* step from cyclo[CCH(O)CH₂CH₂CCHCH₂CH₂]* and O* (initial state) to cyclo[CCH(O)CH₂CH₂CCHCH₂CH]* and OH* (final state) on the Ru(0001) facet: harmonic transition-state theory on RPBE//rev-vdW-DF2 base-10 logarithm of the per-site forward rate constant in s⁻¹ at 200 °C and unit coverages -0.6, base-10 logarithm of the per-site forward rate constant in s⁻¹ at 300 °C and unit coverages 1.8, base-10 logarithm of the per-site forward rate constant in s⁻¹ at 400 °C and unit coverages 3.5, log10 of the reverse rate constant in s⁻¹ at 300 °C, per site at unit coverages 4.8
* CH₂NH₂* dissociation into CH₂* and NH₂* on Mo(110): harmonic transition-state theory on optB88-vdW//rev-vdW-DF2 (remark: the same calculation in rev-vdW-DF2 missed its lab check on barriers) log10(k1/s⁻¹), forward step, T = 200 °C 5.7, log10(k1/s⁻¹), forward step, T = 300 °C 7.0, log10(k1/s⁻¹), forward step, T = 400 °C 8.0, log10 of the reverse rate constant in s⁻¹ at 300 °C, per site at unit coverages -2.8